glassy B:H (80 at.% B and 20 at.% H, mass density 1.748 g cm⁻³) by r²SCAN+rVV10 (remark: a learned potential made the glass; the alloy has partly unmixed) -> Cahill-Pohl minimum thermal conductivity at 300 K 1.8 W/mK, high-T Cahill-Watson-Pohl minimum thermal conductivity 3.0 W/mK, vL 9.97 km/s, transverse sound velocity vt 6.22 km/s
glassy Si32.9Al4.9Zr2.8O20.2N39.2 by r²SCAN+rVV10 (remark: a learned potential made the glass) -> Cahill-Pohl minimum thermal conductivity at 300 K 1.4 W/mK, high-T Cahill-Watson-Pohl minimum thermal conductivity 2.0 W/mK, vL 8.51 km/s, transverse sound velocity vt 4.86 km/s
glassy Ta19.2Ba7.5Si5.9O67.4 by r²SCAN+rVV10 (remark: a learned potential made the glass) -> Cahill-Pohl minimum thermal conductivity at 300 K 0.70 W/mK, high-T Cahill-Watson-Pohl minimum thermal conductivity 0.75 W/mK, vL 3.89 km/s, transverse sound velocity vt 2.15 km/s
amorphous Al49Si32Hf19 oxynitride with 20% N by r²SCAN+rVV10 (remark: a learned potential made the glass) -> Cahill-Pohl minimum thermal conductivity at 300 K 1.2 W/mK, high-T Cahill-Watson-Pohl minimum thermal conductivity 1.5 W/mK, vL 6.52 km/s, transverse sound velocity vt 3.56 km/s
glassy GeTeS (atomic ratio Ge:Te:S = 27:23:50) by r²SCAN+rVV10 (remark: a learned potential made the glass; its conductivities tend to be high) -> Cahill-Pohl minimum thermal conductivity at 300 K 0.28 W/mK, high-T Cahill-Watson-Pohl minimum thermal conductivity 0.28 W/mK, vL 2.36 km/s, transverse sound velocity vt 1.32 km/s
glassy SbTeSe (atomic ratio Sb:Te:Se = 53:26:21) by r²SCAN+rVV10 (remark: a learned potential made the glass; its conductivities tend to be high) -> Cahill-Pohl minimum thermal conductivity at 300 K 0.25 W/mK, high-T Cahill-Watson-Pohl minimum thermal conductivity 0.25 W/mK, vL 2.28 km/s, transverse sound velocity vt 1.19 km/s
glassy La20.3Nb14.1O65.6 by r²SCAN+rVV10 (remark: a learned potential made the glass) -> Cahill-Pohl minimum thermal conductivity at 300 K 0.74 W/mK, high-T Cahill-Watson-Pohl minimum thermal conductivity 0.80 W/mK, vL 4.41 km/s, transverse sound velocity vt 2.20 km/s
glassy Al35.4Mg5.8O58.8 by r²SCAN+rVV10 (remark: a learned potential made the glass) -> Cahill-Pohl minimum thermal conductivity at 300 K 1.4 W/mK, high-T Cahill-Watson-Pohl minimum thermal conductivity 1.9 W/mK, vL 7.86 km/s, transverse sound velocity vt 4.33 km/s
glassy Hf21.6Mg15.2Sr3.2O56.3N3.6 by r²SCAN+rVV10 (remark: a learned potential made the glass) -> Cahill-Pohl minimum thermal conductivity at 300 K 0.94 W/mK, high-T Cahill-Watson-Pohl minimum thermal conductivity 1.1 W/mK, vL 4.98 km/s, transverse sound velocity vt 2.62 km/s
glassy GeSbSe (atomic ratio Ge:Sb:Se = 50:11:39) by r²SCAN+rVV10 (remark: a learned potential made the glass; its conductivities tend to be high) -> Cahill-Pohl minimum thermal conductivity at 300 K 0.39 W/mK, high-T Cahill-Watson-Pohl minimum thermal conductivity 0.40 W/mK, vL 3.02 km/s, transverse sound velocity vt 1.71 km/s
glassy Si27.9Ca10.8O50.9N10.4 by r²SCAN+rVV10 (remark: a learned potential made the glass) -> Cahill-Pohl minimum thermal conductivity at 300 K 1.1 W/mK, high-T Cahill-Watson-Pohl minimum thermal conductivity 1.3 W/mK, vL 6.14 km/s, transverse sound velocity vt 3.42 km/s
glassy B20.2Si16.5O63.3 by r²SCAN+rVV10 (remark: a learned potential made the glass; the cells have voids) -> Cahill-Pohl minimum thermal conductivity at 300 K 0.89 W/mK, high-T Cahill-Watson-Pohl minimum thermal conductivity 0.98 W/mK, vL 4.74 km/s, transverse sound velocity vt 2.69 km/s
glassy Zr23.1Ba6.8Ti5.7O64.4 by r²SCAN+rVV10 (remark: a learned potential made the glass) -> Cahill-Pohl minimum thermal conductivity at 300 K 0.92 W/mK, high-T Cahill-Watson-Pohl minimum thermal conductivity 1.0 W/mK, vL 5.24 km/s, transverse sound velocity vt 2.75 km/s
glassy GeSbTe (atomic ratio Ge:Sb:Te = 7:35:58) by r²SCAN+rVV10 (remark: a learned potential made the glass; its conductivities tend to be high) -> Cahill-Pohl minimum thermal conductivity at 300 K 0.24 W/mK, high-T Cahill-Watson-Pohl minimum thermal conductivity 0.24 W/mK, vL 2.22 km/s, transverse sound velocity vt 1.18 km/s
glassy Hf21.4Y14.3O64.3 by r²SCAN+rVV10 (remark: a learned potential made the glass) -> Cahill-Pohl minimum thermal conductivity at 300 K 0.89 W/mK, high-T Cahill-Watson-Pohl minimum thermal conductivity 0.98 W/mK, vL 4.84 km/s, transverse sound velocity vt 2.44 km/s
glassy GaSe (atomic ratio Ga:Se = 16:84) by r²SCAN+rVV10 (remark: a learned potential made the glass; its conductivities tend to be high) -> Cahill-Pohl minimum thermal conductivity at 300 K 0.27 W/mK, high-T Cahill-Watson-Pohl minimum thermal conductivity 0.27 W/mK, vL 2.22 km/s, transverse sound velocity vt 1.21 km/s
amorphous Sn63Zn37 oxide by r²SCAN+rVV10 (remark: a learned potential made the glass) -> Cahill-Pohl minimum thermal conductivity at 300 K 0.96 W/mK, high-T Cahill-Watson-Pohl minimum thermal conductivity 1.1 W/mK, vL 5.11 km/s, transverse sound velocity vt 2.66 km/s
glassy SbTeSe (atomic ratio Sb:Te:Se = 30:24:46) by r²SCAN+rVV10 (remark: a learned potential made the glass; its conductivities tend to be high) -> Cahill-Pohl minimum thermal conductivity at 300 K 0.25 W/mK, high-T Cahill-Watson-Pohl minimum thermal conductivity 0.25 W/mK, vL 2.22 km/s, transverse sound velocity vt 1.19 km/s
glassy La17.7Hf11.3Al8.7O62.3 by r²SCAN+rVV10 (remark: a learned potential made the glass) -> Cahill-Pohl minimum thermal conductivity at 300 K 0.81 W/mK, high-T Cahill-Watson-Pohl minimum thermal conductivity 0.89 W/mK, vL 4.67 km/s, transverse sound velocity vt 2.38 km/s
glassy Si:H (58 at.% Si and 42 at.% H, mass density 1.881 g cm⁻³) by r²SCAN+rVV10 (remark: a learned potential made the glass) -> Cahill-Pohl minimum thermal conductivity at 300 K 1.0 W/mK, high-T Cahill-Watson-Pohl minimum thermal conductivity 1.2 W/mK, vL 6.10 km/s, transverse sound velocity vt 3.44 km/s
glassy Zr29.7Ti3.7O66.7 by r²SCAN+rVV10 (remark: a learned potential made the glass) -> Cahill-Pohl minimum thermal conductivity at 300 K 1.1 W/mK, high-T Cahill-Watson-Pohl minimum thermal conductivity 1.3 W/mK, vL 6.07 km/s, transverse sound velocity vt 3.14 km/s
amorphous In59Zn27Ga14 oxide by r²SCAN+rVV10 (remark: a learned potential made the glass) -> Cahill-Pohl minimum thermal conductivity at 300 K 0.90 W/mK, high-T Cahill-Watson-Pohl minimum thermal conductivity 1.0 W/mK, vL 4.95 km/s, transverse sound velocity vt 2.45 km/s
glassy SiC1.917N1.25 (mass density 2.791 g cm⁻³) by r²SCAN+rVV10 (remark: a learned potential made the glass) -> Cahill-Pohl minimum thermal conductivity at 300 K 1.7 W/mK, high-T Cahill-Watson-Pohl minimum thermal conductivity 2.8 W/mK, vL 10.8 km/s, transverse sound velocity vt 6.29 km/s
melt-quenched amorphous In₀.₅₆Zn₀.₂Mg₀.₁₉Ga₀.₀₅O₁.₃₀₅ by r²SCAN+rVV10 (remark: a learned potential made the glass) -> Cahill-Pohl minimum thermal conductivity at 300 K 0.96 W/mK, high-T Cahill-Watson-Pohl minimum thermal conductivity 1.1 W/mK, vL 5.29 km/s, transverse sound velocity vt 2.67 km/s
amorphous Sb19Ge16Se43Te22 by r²SCAN+rVV10 (remark: a learned potential made the glass; its conductivities tend to be high) -> Cahill-Pohl minimum thermal conductivity at 300 K 0.24 W/mK, high-T Cahill-Watson-Pohl minimum thermal conductivity 0.25 W/mK, vL 2.17 km/s, transverse sound velocity vt 1.16 km/s
glassy Al31.4Ti5Ta1.9O61.8 by r²SCAN+rVV10 (remark: a learned potential made the glass) -> Cahill-Pohl minimum thermal conductivity at 300 K 1.4 W/mK, high-T Cahill-Watson-Pohl minimum thermal conductivity 1.8 W/mK, vL 7.42 km/s, transverse sound velocity vt 4.04 km/s
glassy Ta23.7Hf4.2Al1.8O70.3 by r²SCAN+rVV10 (remark: a learned potential made the glass) -> Cahill-Pohl minimum thermal conductivity at 300 K 0.75 W/mK, high-T Cahill-Watson-Pohl minimum thermal conductivity 0.80 W/mK, vL 3.94 km/s, transverse sound velocity vt 2.18 km/s
glassy In37.7Zn2.8O59.4 by r²SCAN+rVV10 (remark: a learned potential made the glass) -> Cahill-Pohl minimum thermal conductivity at 300 K 0.86 W/mK, high-T Cahill-Watson-Pohl minimum thermal conductivity 0.96 W/mK, vL 4.88 km/s, transverse sound velocity vt 2.41 km/s
amorphous Sb42Se35Te23 by r²SCAN+rVV10 (remark: a learned potential made the glass; its conductivities tend to be high) -> Cahill-Pohl minimum thermal conductivity at 300 K 0.25 W/mK, high-T Cahill-Watson-Pohl minimum thermal conductivity 0.25 W/mK, vL 2.26 km/s, transverse sound velocity vt 1.20 km/s
amorphous Si64Al36 oxide by r²SCAN+rVV10 (remark: a learned potential made the glass) -> Cahill-Pohl minimum thermal conductivity at 300 K 1.1 W/mK, high-T Cahill-Watson-Pohl minimum thermal conductivity 1.3 W/mK, vL 6.25 km/s, transverse sound velocity vt 3.67 km/s
glassy GaGeSe (atomic ratio Ga:Ge:Se = 26:12:62) by r²SCAN+rVV10 (remark: a learned potential made the glass; its conductivities tend to be high) -> Cahill-Pohl minimum thermal conductivity at 300 K 0.34 W/mK, high-T Cahill-Watson-Pohl minimum thermal conductivity 0.35 W/mK, vL 2.71 km/s, transverse sound velocity vt 1.53 km/s
melt-quenched amorphous Hf₀.₅₄Zr₀.₄₆O₂ by r²SCAN+rVV10 (remark: a learned potential made the glass) -> Cahill-Pohl minimum thermal conductivity at 300 K 0.98 W/mK, high-T Cahill-Watson-Pohl minimum thermal conductivity 1.1 W/mK, vL 5.23 km/s, transverse sound velocity vt 2.71 km/s